compound; space group; theory; remark; enthalpy of formation [eV per atom]; expt.
TiWN2; I41/amd; HSE06 hybrid DFT; doubtful: it includes the strain energy of another functional's geometry; -0.78; -
Rh4Zn3Al; I4/mmm; DFT (PBEsol); -; -0.59; -
Cd2Sc3InO8; R-3m; r2SCAN meta-GGA; -; -2.75; -
ScIn2Ga2N5; R3m; r2SCAN meta-GGA; -; -0.59; -
InAl3N3As; P3m1; HSE06 hybrid DFT; -; -0.57; -
Cs2AgRhCl6; P-3m1; vdW-DF3-opt2; -; -1.37; -
SbAs5P6; P31m; rVV10; -; 0.09; -
In2BP3; I-4m2; PET-OMAD-S (machine-learned potential); -; 0.04; -
HfZr2GeC4; P3m1; DFT (PBEsol); -; 0.00; -
ZnV2Te4; C2/m; r2SCAN meta-GGA; -; -0.47; -
Hf2TiSe6; C2/m; HSE06+D3(BJ); doubtful: it includes the strain energy of another functional's geometry; -1.43; -
ZrTiZn10; C2/m; PET-OMat-S (machine-learned potential); -; -0.16; -
Hf2AgNi3Al2; P-4m2; DFT (PBEsol); -; -0.48; -
Ti4C2AsSe; P-6m2; BEEF-vdW; -; -0.97; -
GaHCl; I4/mmm; DFT (PBEsol); -; -0.42; -
AuIn; P63/mmc; vdW-DF2; doubtful: it relaxed to a cell whose proportions differ from the given one's by over 8%; -0.15; AuIn (phase not stated): formation enthalpy = -10.8 kcal/mol (298.15 K)